Calculated properties

- monoclinic Pb₅CdTe₆ (C2/m, no. 12): PET-MAD-S 1.6 (machine-learned potential) (remark: without LO-TO splitting) highest phonon wavenumber at q = 0 (without LO–TO splitting) 113 cm-1
- monoclinic CdHfSi₂O₇ (C2, no. 5): HSE06@PBE calculated energy gap 5.5 eV